First-principles data

| Crystal | Case | Theory | Remark | Result |
|---|---|---|---|---|
| amorphous Al2O3 with 7.2 OH per nm² | surface Al atom (bonded to 5 O, and to O of the adsorbate; 1.8 Å below the adsorbate-free surface's top heavy atom) beside intact adsorbed Ti(OMe)4, coverage 0.90 per nm² | r2SCAN+rVV10 | one small patch, and a learned potential made the glass; the surface is metastable, as it has a lower form | d_min(Al–O) 1.82 angstrom; d_max(Al–O) 2.16 angstrom; Al–O bond length to the adsorbate 1.88 angstrom |
| in-plane V_Se–V_Se divacancy in free-standing monolayer 1T-HfSe2 | - | rev-vdW-DF2 | depends on the cell's size; not checked against measurements | E_bind for neutral pair from neutral constituents (energy released on pairing) -0.27 eV |
| non-crystalline In–Ga–Zn oxide with [In]:[Ga]:[Zn] = 2:1:1 | Zn atom (neighbours O at 1.90, 1.95 and 2.02 Å; H at 1.68 Å; nearest metal Zn at 2.63 Å; 1.68 Å from the defect) at interstitial H (charge -1; as H on metal; nearest metals Zn at 1.7 Å, Zn at 1.7 Å, In at 2.5 Å, Ga at 3.0 Å and Zn at 3.2 Å) | HSE06 ΔSCF on r2SCAN geometries | not checked against measurements; a learned potential made the glass; usually not the lowest form at this charge; without the cell's charged background, about 0.2 eV higher per unit of positive charge | zinc 2p core-level binding energy minus its mean value in the film without defects -0.56 eV |
| (101) face of alpha-cristobalite SiO2 carrying 4.9 hydroxyls per square nanometre as single silanols | Cl atom (in BClH2N; bonded to B) of the adsorbed product of the step O-BCl2* + NH3 → O-BCl(NH2)* + HCl (earlier: BCl3 binds at O-H and loses Cl as HCl), θ = 0.61 nm⁻² | HSE06 ΔSCF on r2SCAN+rVV10 geometries | its lab check passed, but had no case like this; the product may have lower forms | Cl 2p3/2 core ionization energy (relative to the vacuum level of the surface with no adsorbate, calibrated using one experimental peak) 205.84 eV |
| Ir/W(100) (single adatom) | - | transition-state theory on r2SCAN+rVV10 | this method missed its lab check on barriers; the slab's magnetism may be an artefact; the prefactor is assumed, and may be tenfold off | rate constant kex(25 °C) per path for exchange with a surface atom 6.1e-15 s⁻¹; rate constant kex(100 °C) per path for exchange with a surface atom 1.3e-09 s⁻¹; rate constant kex(250 °C) per path for exchange with a surface atom 0.0015 s⁻¹; rate constant kex(400 °C) per path for exchange with a surface atom 3.5 s⁻¹ |
| amorphous InGaZnO4 | O atom (bonded to 1 In and 2 Ga; 2.68 Å from the defect) at an O vacancy (charge +2; the missing O was bonded to 1 In, 1 Ga and 1 Zn; nearest metals Ga at 2.3 Å, In at 2.5 Å, Zn at 2.7 Å, Ga at 2.7 Å and Ga at 3.2 Å) | HSE06 on r2SCAN geometries | such values missed their lab check; a learned potential made the glass | ¹⁷O quadrupolar coupling constant C_Q 6.47 MHz |
| gaseous SiH(OH)3 | name: trihydroxysilane | ωB97X-D3(BJ) | - | zero-point energy 1.414 eV; harmonic wavenumber of the lowest-frequency vibration 177 cm^-1; max. harmonic vib. freq. 3932 cm^-1 |
| gas-phase dissociation CH2Ph → Ph + CH2 | parent molecule: benzyl radical | ωB97M-V//ωB97X-D3(BJ) | not checked against measurements | BDE(0 K) 5.30 eV |
| abstraction reaction SiH3N(CH3)2 + OH → SiH3N(CH2)(CH3) + H2O in the gas phase | - | ωB97X-D3(BJ) | - | C–H interatomic distance for the bond that reacts in the first reactant 1.11 angstrom; Mayer bond order in reactant 1 of the C–H bond involved in the reaction 0.96; partial charge on the reacting carbon atom of the first reactant (Hirshfeld) -0.06 e |
| aluminum at the Σ3 (112)[1-10] symmetric tilt grain boundary in fcc copper | ground-state solute position, one solute per 0.63 nm² of boundary | DFT (r2SCAN) | - | d_min(Al-Cu) at the Al solute 2.53 angstrom; Bader partial charge of the Al impurity atom 1.63 e; Al solute Voronoi volume 12.3 Å³ |
| reaction Co(acac)2(g) + Si2H6(g) → CoSi2(s) + CH3CHCHC(CH3)O(g) + CH3CCH(g) + HCHO(g) + CO(g) + 2 H2(g) + H2O(g) | acac: acetylacetonate | RPBE//rev-vdW-DF2 | this method missed its lab check, putting depositions too far uphill | ΔE_rxn (electronic) 1.59 eV; reaction free energy at 200 °C with each gas at 1 bar -2.17 eV; reaction free energy at 300 °C with each gas at 1 bar -2.89 eV; reaction free energy at 400 °C with each gas at 1 bar -3.62 eV |
| Mo growth on Mo(110) by thermal ALD with sequential exposures to MoO2(acetylacetonate)2 and N2H4 | doses: 10 Pa for 2 s then 100 Pa for 10 s, with 5 s purges, acac: acetylacetonate | a mean-field microkinetic model on r2SCAN+rVV10//rev-vdW-DF2 (worse than guessing on published processes) | this model missed its lab check; the model has no sink for the precursor's carbon, so any that stays limits growth; saturation is unsure, as dense layers rebuild the surface; no growth of Mo, with solid MoN favoured; that may be false, as this functional puts deposition too far uphill | net Mo deposition per ALD cycle at 400 °C 0.00 atoms/nm² |
| the reaction CH2* → CH* + H* on Ir(111) precovered with 5.8 I per nm² | 1.03 nm² cell | RPBE//rev-vdW-DF2 | the saddle is mainly another motion than the bond's breaking | reverse Ea relative to isolated adsorbed products 0.73 eV |
| monolayer H-terminated Si(110) (one H per top Si atom) after adsorbing 1.6 HCl molecules per nm² | periodic surface cell, 1.25 nm² in area | r2SCAN+rVV10 | a rebuilt layer, which a real surface needn't reach; from a provisional projection | arithmetic mean of the H-Si ICOHP over added H atoms bonded to 1 Si -6.26 eV; ICOBI-derived mean bond order of H–Si bonds formed by added H having 1 Si in the first coordination shell 0.93 |
| vapor-phase ligand metathesis of TaCl5 with AlI3 giving TaCl4I and AlClI2 | - | r2SCAN-D4//ωB97X-D3(BJ) | not checked against measurements | H(products) − H(reactants) at 298 K 4.5 kJ mol⁻¹ |
| gas-phase dissociation In(NHMe)3⁺ → In(NHMe)2⁺ + NHMe | - | ωB97M-V//ωB97X-D3(BJ) | not checked against measurements | reaction energy for dissociation at 0 K 1.58 eV |